First-principles data

Within PBEsol, trigonal PbGeCSi in No. 156 (under biaxial strain of -1.2% in the (0001) plane) is found to have a strain along the (0001) plane normal of 0.520 %. Within PBE, rhombohedral silver orthoborate in No. 167 (under biaxial strain of +0.75% in the (0001) plane) is found to have a strain along the (0001) plane normal of -1.773 %. Within PBE+D3(BJ), hexagonal WMoS4 in No. 187 (under biaxial strain of +1% in the (0001) plane) is found to have a strain along the (0001) plane normal of -0.320 %. hexagonal LaPt3Ga2 in No. 191 (under biaxial strain of +2% in the (0001) plane) was studied in r2SCAN, where its strain along the (0001) plane normal equals -1.424 %. Within PBE, rhombohedral FeNiSi2O6 in No. 148 (under biaxial strain of +1% in the (0001) plane) is found to have a strain along the (0001) plane normal of -0.929 %. Within PBEsol, rhombohedral Sn2Ge2SSe3 in No. 166 (under biaxial strain of +0.8% in the (0001) plane) is found to have a strain along the (0001) plane normal of -0.783 %. rhombohedral RuNi in No. 166 (under biaxial strain of -1% in the (0001) plane) was studied in PBE, where its strain along the (0001) plane normal equals 0.604 %. trigonal Se in P3221 (+0.8% biaxial strain in the (0001) plane) was studied in PBE+D3(BJ), where its strain along the (0001) plane normal equals -0.411 %. Within PBE, rhombohedral Hf2Ti3N5 in No. 166 (under biaxial strain of +2% in the (0001) plane) is found to have a strain along the (0001) plane normal of -1.492 %. Within PBE+D3(BJ), hexagonal WSeTe in No. 187 (under biaxial strain of -0.75% in the (0001) plane) is found to have a strain along the (0001) plane normal of 0.320 %. TiW2NbS8 in P3m1 (-1% biaxial strain in the (0001) plane) was studied in PBE+D3(BJ), where its strain along the (0001) plane normal equals 0.330 %. Li2TaNbO6 in R3 (+3.6% biaxial strain in the (0001) plane) was studied in PBE, where its strain along the (0001) plane normal equals -1.734 %.